Simulation summary

Al8N3As4Sb [P3m1] | HSE06 (remark: doubtful: it includes the strain energy of another functional's geometry) | heat of formation -0.4 eV per atom
Zn2CdS3 [Cmc21] | HSE06 | minimum optical phonon frequency ω_min at the Γ point (imaginary modes negative) 58.75 cm⁻¹
LaFeSe3 (lanthanum iron selenide) [Pnma] | MS-B86bl (remark: doubtful: it includes the strain energy of another functional's geometry) | heat of formation -1.0 eV per atom
Ba2RuFeO6 (barium ruthenium iron oxide) [Fm-3m], under uniaxial strain of +1.5% in the [111] direction, other dimensions fixed | PET-OMat-S (machine-learned potential) | strain energy 2.466 meV per atom | uniaxial stress (tension positive) 3.864 GPa
Pt3S2Te2Se2, freestanding sheet, in-plane ε_xx = ε_yy = +1% | optB86b-vdW | VBM depth below vacuum 5.4 eV
Ni2ZrSnO6 (nickel zirconium tin oxide) [R3], antiferromagnetic order between adjacent (0001) planes | HSE06 (remark: doubtful: it includes the strain energy of another functional's geometry) | total energy relative to the FM-initialised calculation -13.89 meV per Ni atom
Fe2PtNiN [P4/mmm], at 10 GPa | r2SCAN | density of states N(E) averaged over approximately E_F ± 0.2 eV 0.532 states/eV per atom | near-E_F spin polarization -67.88 % | Voigt–Reuss–Hill shear modulus 90.41 GPa | isotropic Young's modulus in the Voigt–Reuss–Hill (VRH) scheme 243.9 GPa | single-crystal elastic constant C11 433.8 GPa | single-crystal elastic constant C12 167.7 GPa
BaSrCuP2 [Cmc21] | HSE06 | calculated VBM–CBM gap 0.0 eV